Calculated properties

compound  system  functional  remark  result
the aqueous cleavage of the Ta-O bond of TaO(OH)2-OTaO(OH)2 (a cluster model of Ta2O5) by HF2⁻  4 further explicit waters, etchant at 1 mol/L, a path on which the metal first binds the new group  r2SCAN-D4/SMD//B3LYP-D4  this method missed its lab check; includes the metal's uptake of water; the metal may hold too few waters; forms with a further bridge, which can be much lower, were left out  Gibbs energy of the fourth transition state relative to the separated reactants (Ta-O breaks, 25 °C) -102.1 kJ/mol; Gibbs energy of the product complex relative to the separated reactants (25 °C) -130.3 kJ/mol
Ge–O bond cleavage in Ge(OH)-OGeOH (a cluster model of GeO) by F⁻ in aqueous solution  3 further explicit waters, etchant at 1 mol/L, associative path  PBE0-D3(BJ)/SMD//B3LYP-D4  this method missed its lab check  Gibbs energy of the fourth transition state relative to the separated reactants (Ge-F forms and Ge-O breaks, 25 °C) 41.6 kJ/mol; Gibbs energy of the product complex relative to the separated reactants (25 °C) -20.0 kJ/mol
Si(NH$_{2}$)$_{3}$–NHBH$_{2}$ + H2O (aqueous Si–N cleavage assisted by H$_{3}$PO$_{4}$, SiBN cluster model)  3 further explicit waters, etchant at 1 mol/L, associative path  ωB97M-V/SMD//B3LYP-D4  this method missed its lab check  Gibbs energy of the fourth transition state relative to the separated reactants (Si-O forms and H transfer, 25 °C) -13.6 kJ/mol; Gibbs energy of the fourth intermediate relative to the separated reactants (adduct, 25 °C) -88.0 kJ/mol; Gibbs energy of the fifth transition state relative to the separated reactants (H transfer, 25 °C) -17.2 kJ/mol; Gibbs energy of the fifth intermediate relative to the separated reactants (adduct, 25 °C) -20.5 kJ/mol; Gibbs energy of the sixth transition state relative to the separated reactants (Si-N breaks, 25 °C) -10.3 kJ/mol; Gibbs energy of the product complex relative to the separated reactants (25 °C) -128.3 kJ/mol
the aqueous cleavage of the Si-Ge bond of SiH2(GeH3)-GeH3 (a cluster model of SiGe) by HF2⁻  4 further explicit waters, etchant at 1 mol/L, associative path  LC-ωPBE-D3(BJ)/SMD//B3LYP-D4  this method missed its lab check; in ωB97M-V/SMD it lies below a neighboring minimum, so is no barrier from that side  Gibbs energy of the fourth transition state relative to the separated reactants (H transfer, 25 °C) 78.7 kJ/mol
aqueous HF-mediated cleavage of Si-O in SiF$_{3}$-OAl(OH)$_{3}$⁻, a cluster mimicking Al silicate  3 further explicit waters, etchant at 1 mol/L, associative path  PBE0-D3(BJ)/SMD//B3LYP-D4  this method missed its lab check; in ωB97M-V/SMD it lies below a neighboring minimum, so is no barrier from that side; includes the metal's uptake of water; the metal may hold too few waters; forms with a further bridge, which can be much lower, were left out  Gibbs energy of the fourth transition state relative to the separated reactants (H transfer, 25 °C) -5.6 kJ/mol
Zr(OH)$_{3}$-OZr(OH)$_{3}$ + 2 HF reaction (aqueous, Zr-O cleavage, ZrO$_{2}$ cluster model)  3 further explicit waters, etchant at 1 mol/L, its parts already together, a path on which the metal first binds the new group  PBE0-D3(BJ)/SMD//B3LYP-D4  this method missed its lab check; includes the metal's uptake of water; the metal may hold too few waters; forms with a further bridge, which can be much lower, were left out  Gibbs energy of the fourth transition state relative to the separated reactants (2 H transfers, 25 °C) -100.4 kJ/mol; Gibbs energy of the fourth intermediate relative to the separated reactants (with the bond whole and a new group other than water on the metal, 25 °C) -107.5 kJ/mol; Gibbs energy of the fifth transition state relative to the separated reactants (Zr-O breaks, 25 °C) -103.5 kJ/mol; Gibbs energy of the product complex relative to the separated reactants (25 °C) -127.9 kJ/mol